Within SevenNet-0+D3(BJ) (machine-learned potential), gallium incorporated on the germanium sublattice in GeSi2N4 in Cc, monoclinic (site fraction 1/4) is found to have an energy of substitution of 0.6 eV.